{"compound": "Ba4Sb2O", "space_group": "P21/m, monoclinic", "method": "r2SCAN+rVV10", "electron density of states mass [m_e]": 0.60, "effective density of conduction states at 300 K [per cm³]": 1.2e+19, "distance to the next conduction band [eV]": 0.47, "hole mass [m_e]": 0.76, "hole density of states mass [m_e]": 1.8, "effective density of valence states at 300 K [per cm³]": 5.9e+19}
{"compound": "InGaO3", "space_group": "R-3, rhombohedral", "method": "DFT (r2SCAN)", "electron density of states mass [m_e]": 0.22, "effective density of conduction states at 300 K [per cm³]": 2.5e+18, "distance to the next conduction band [eV]": 3.87, "hole mass [m_e]": 2.7, "hole density of states mass [m_e]": 12, "effective density of valence states at 300 K [per cm³]": 1e+21}
{"compound": "C30H40N2O2S4", "space_group": "P-1, triclinic", "method": "r2SCAN+rVV10", "electron density of states mass [m_e]": 3.9, "effective density of conduction states at 300 K [per cm³]": 1.9e+20, "distance to the next conduction band [eV]": 1.24, "hole mass [m_e]": 6.9, "hole density of states mass [m_e]": 8.7, "effective density of valence states at 300 K [per cm³]": 6.5e+20}
{"compound": "Cs2Li2PbBr6", "space_group": "C2/m, monoclinic", "method": "r2SCAN+rVV10", "electron density of states mass [m_e]": 1.4, "effective density of conduction states at 300 K [per cm³]": 4.3e+19, "distance to the next conduction band [eV]": 0.36, "hole mass [m_e]": 1.8, "hole density of states mass [m_e]": 3.3, "effective density of valence states at 300 K [per cm³]": 1.5e+20}
{"compound": "MnSn3Br6Cl2", "space_group": "C2/m", "method": "r2SCAN+U+rVV10", "electron density of states mass [m_e]": 0.53, "effective density of conduction states at 300 K [per cm³]": 9.6e+18, "distance to the next conduction band of its spin [eV]": 0.09, "hole mass [m_e]": 0.91, "hole density of states mass [m_e]": 1.5, "effective density of valence states at 300 K [per cm³]": 4.6e+19}
{"compound": "NaLi4AuO4", "space_group": "C2/m, monoclinic", "method": "DFT (r2SCAN)", "electron density of states mass [m_e]": 1.6, "effective density of conduction states at 300 K [per cm³]": 5.2e+19, "distance to the next conduction band [eV]": 2.69, "hole mass [m_e]": 2.4, "hole density of states mass [m_e]": 2.5, "effective density of valence states at 300 K [per cm³]": 1e+20}
{"compound": "Rb4MnSbCl12", "space_group": "P4/mmm", "method": "r2SCAN+U+rVV10", "electron density of states mass [m_e]": 1.2, "effective density of conduction states at 300 K [per cm³]": 3.1e+19, "distance to the next conduction band of its spin [eV]": 0.25, "hole mass [m_e]": 7.0, "hole density of states mass [m_e]": 5.4, "effective density of valence states at 300 K [per cm³]": 3.2e+20}
{"compound": "AgAlP2S6", "space_group": "Fdd2, orthorhombic", "method": "DFT (r2SCAN)", "electron density of states mass [m_e]": 1.4, "effective density of conduction states at 300 K [per cm³]": 4.2e+19, "distance to the next conduction band [eV]": 0.65, "hole mass [m_e]": 3.2, "hole density of states mass [m_e]": 5.4, "effective density of valence states at 300 K [per cm³]": 3.1e+20}
{"compound": "Mg2FeO3", "space_group": "Cm, monoclinic", "method": "r2SCAN+U", "electron density of states mass [m_e]": 0.75, "effective density of conduction states at 300 K [per cm³]": 1.6e+19, "distance to the next conduction band of its spin [eV]": 0.00, "hole mass [m_e]": 16, "hole density of states mass [m_e]": 14, "effective density of valence states at 300 K [per cm³]": 1.4e+21}
{"compound": "CsTa(PO4)2", "space_group": "C2/m", "method": "DFT (r2SCAN)", "electron density of states mass [m_e]": 2.2, "effective density of conduction states at 300 K [per cm³]": 8.3e+19, "distance to the next conduction band [eV]": 0.14, "hole mass [m_e]": 5.9, "hole density of states mass [m_e]": 8.5, "effective density of valence states at 300 K [per cm³]": 6.2e+20}
{"compound": "SnGe6Se8", "space_group": "R-3", "method": "r2SCAN+rVV10", "electron density of states mass [m_e]": 1.4, "effective density of conduction states at 300 K [per cm³]": 4.2e+19, "distance to the next conduction band [eV]": 1.24, "hole mass [m_e]": 1.5, "hole density of states mass [m_e]": 5.0, "effective density of valence states at 300 K [per cm³]": 2.8e+20}
{"compound": "C7H8Br2Pd", "space_group": "Pnma", "method": "r2SCAN+rVV10", "electron density of states mass [m_e]": 3.0, "effective density of conduction states at 300 K [per cm³]": 1.3e+20, "distance to the next conduction band [eV]": 0.00, "hole mass [m_e]": 3.2, "hole density of states mass [m_e]": 10, "effective density of valence states at 300 K [per cm³]": 8e+20}
{"compound": "LaYO3", "space_group": "C2, monoclinic", "method": "DFT (r2SCAN)", "electron density of states mass [m_e]": 0.66, "effective density of conduction states at 300 K [per cm³]": 1.3e+19, "distance to the next conduction band [eV]": 0.64, "hole mass [m_e]": 4.1, "hole density of states mass [m_e]": 3.6, "effective density of valence states at 300 K [per cm³]": 1.7e+20}
{"compound": "Cs3Tl2NpCl9", "space_group": "P-3m1, trigonal", "method": "r2SCAN+rVV10", "electron density of states mass [m_e]": 9.5, "effective density of conduction states at 300 K [per cm³]": 7.3e+20, "distance to the next conduction band of its spin [eV]": 0.00, "hole mass [m_e]": 0.93, "hole density of states mass [m_e]": 0.90, "effective density of valence states at 300 K [per cm³]": 2.1e+19}
{"compound": "Na2CoAuH6", "space_group": "P-3m1, trigonal", "method": "DFT (r2SCAN)", "electron density of states mass [m_e]": 1.3, "effective density of conduction states at 300 K [per cm³]": 3.5e+19, "distance to the next conduction band [eV]": 1.43, "hole mass [m_e]": 1.3, "hole density of states mass [m_e]": 2.3, "effective density of valence states at 300 K [per cm³]": 8.5e+19}
{"compound": "C6H8CdI2N4", "space_group": "C2/c, monoclinic", "method": "r2SCAN+rVV10", "electron density of states mass [m_e]": 4.5, "effective density of conduction states at 300 K [per cm³]": 2.4e+20, "distance to the next conduction band [eV]": 0.00, "hole mass [m_e]": 0.94, "hole density of states mass [m_e]": 3.5, "effective density of valence states at 300 K [per cm³]": 1.6e+20}
{"compound": "Ba3Al2O5Cl2", "space_group": "I213", "method": "DFT (r2SCAN)", "electron density of states mass [m_e]": 0.41, "effective density of conduction states at 300 K [per cm³]": 6.5e+18, "distance to the next conduction band [eV]": 0.33, "hole mass [m_e]": 18, "hole density of states mass [m_e]": 25, "effective density of valence states at 300 K [per cm³]": 3.2e+21}
{"compound": "Rb2PbGeCl6", "space_group": "P1, triclinic", "method": "r2SCAN+rVV10", "electron density of states mass [m_e]": 0.59, "effective density of conduction states at 300 K [per cm³]": 1.1e+19, "distance to the next conduction band [eV]": 0.20, "hole mass [m_e]": 0.25, "hole density of states mass [m_e]": 0.24, "effective density of valence states at 300 K [per cm³]": 3e+18}
{"compound": "AgCd2GaS4", "space_group": "I-42m, tetragonal", "method": "DFT (r2SCAN)", "electron density of states mass [m_e]": 0.17, "effective density of conduction states at 300 K [per cm³]": 1.8e+18, "distance to the next conduction band [eV]": 1.94, "hole mass [m_e]": 1.2, "hole density of states mass [m_e]": 1.7, "effective density of valence states at 300 K [per cm³]": 5.7e+19}
{"compound": "RbCoNpN3", "space_group": "P-1, triclinic", "method": "DFT (r2SCAN)", "electron density of states mass [m_e]": 3.1, "effective density of conduction states at 300 K [per cm³]": 1.4e+20, "distance to the next conduction band of its spin [eV]": 0.21, "hole mass [m_e]": 1.0, "hole density of states mass [m_e]": 3.2, "effective density of valence states at 300 K [per cm³]": 1.5e+20}
{"compound": "Na3BiMg2O6", "space_group": "C2/m", "method": "DFT (r2SCAN)", "electron density of states mass [m_e]": 0.48, "effective density of conduction states at 300 K [per cm³]": 8.5e+18, "distance to the next conduction band [eV]": 4.42, "hole mass [m_e]": 4.9, "hole density of states mass [m_e]": 8.2, "effective density of valence states at 300 K [per cm³]": 5.9e+20}
{"compound": "Sr3Al2As4", "space_group": "C2/c, monoclinic", "method": "r2SCAN+rVV10", "electron density of states mass [m_e]": 0.88, "effective density of conduction states at 300 K [per cm³]": 2.1e+19, "distance to the next conduction band [eV]": 0.01, "hole mass [m_e]": 0.39, "hole density of states mass [m_e]": 0.50, "effective density of valence states at 300 K [per cm³]": 8.9e+18}
{"compound": "La3O2F5", "space_group": "Pnma", "method": "DFT (r2SCAN)", "electron density of states mass [m_e]": 21, "effective density of conduction states at 300 K [per cm³]": 2.4e+21, "distance to the next conduction band [eV]": 0.00, "hole mass [m_e]": 3.9, "hole density of states mass [m_e]": 9.2, "effective density of valence states at 300 K [per cm³]": 7e+20}
{"compound": "Ag2MgCoF6", "space_group": "P21/c, monoclinic", "method": "r2SCAN+U", "electron density of states mass [m_e]": 0.48, "effective density of conduction states at 300 K [per cm³]": 8.4e+18, "distance to the next conduction band of its spin [eV]": 1.57, "hole mass [m_e]": 37, "hole density of states mass [m_e]": 22, "effective density of valence states at 300 K [per cm³]": 2.5e+21}
{"compound": "NaMgMoF6", "space_group": "P-31c", "method": "r2SCAN+U", "electron density of states mass [m_e]": 1.5, "effective density of conduction states at 300 K [per cm³]": 4.7e+19, "distance to the next conduction band of its spin [eV]": 0.02, "distance to the conduction bottom of the other spin [eV]": 0.00, "hole density of states mass [m_e]": 36, "effective density of valence states at 300 K [per cm³]": 5.4e+21}
{"compound": "CsK2IrO4", "space_group": "I4/mmm, tetragonal", "method": "DFT (r2SCAN)", "electron density of states mass [m_e]": 2.0, "effective density of conduction states at 300 K [per cm³]": 7.2e+19, "distance to the next conduction band of its spin [eV]": 0.43, "hole mass [m_e]": 13, "hole density of states mass [m_e]": 24, "effective density of valence states at 300 K [per cm³]": 2.9e+21}
{"compound": "C17H14FIO2S", "space_group": "P-1, triclinic", "method": "r2SCAN+rVV10", "electron density of states mass [m_e]": 9.7, "effective density of conduction states at 300 K [per cm³]": 7.6e+20, "distance to the next conduction band [eV]": 0.01, "hole mass [m_e]": 8.8, "hole density of states mass [m_e]": 8.3, "effective density of valence states at 300 K [per cm³]": 6e+20}
{"compound": "C6H16In2N2Se5", "space_group": "C2/c, monoclinic", "method": "r2SCAN+rVV10", "electron density of states mass [m_e]": 4.0, "effective density of conduction states at 300 K [per cm³]": 2e+20, "distance to the next conduction band [eV]": 0.66, "hole mass [m_e]": 7.2, "hole density of states mass [m_e]": 7.1, "effective density of valence states at 300 K [per cm³]": 4.8e+20}
{"compound": "CrIrF6", "space_group": "R-3, rhombohedral", "method": "r2SCAN+U", "electron density of states mass [m_e]": 6.2, "effective density of conduction states at 300 K [per cm³]": 3.9e+20, "distance to the next conduction band of its spin [eV]": 0.00, "distance to the conduction bottom of the other spin [eV]": 0.28, "hole mass [m_e]": 7.8, "hole density of states mass [m_e]": 4.3}
{"compound": "Cs3HSe2O8 phase III", "method": "DFT (r2SCAN)", "electron density of states mass [m_e]": 0.56, "effective density of conduction states at 300 K [per cm³]": 1.1e+19, "distance to the next conduction band [eV]": 0.87, "hole mass [m_e]": 12, "hole density of states mass [m_e]": 17, "effective density of valence states at 300 K [per cm³]": 1.7e+21}
{"compound": "Ag2ZnP2O7", "space_group": "P42/mnm, tetragonal", "method": "DFT (r2SCAN)", "electron density of states mass [m_e]": 0.46, "effective density of conduction states at 300 K [per cm³]": 7.7e+18, "distance to the next conduction band [eV]": 1.49, "hole mass [m_e]": 25, "hole density of states mass [m_e]": 27, "effective density of valence states at 300 K [per cm³]": 3.6e+21}
{"compound": "Na2CeSb2S6", "space_group": "C2/m, monoclinic", "method": "r2SCAN+rVV10", "electron density of states mass [m_e]": 36, "effective density of conduction states at 300 K [per cm³]": 5.5e+21, "distance to the next conduction band [eV]": 0.07, "hole mass [m_e]": 0.99, "hole density of states mass [m_e]": 3.1, "effective density of valence states at 300 K [per cm³]": 1.4e+20}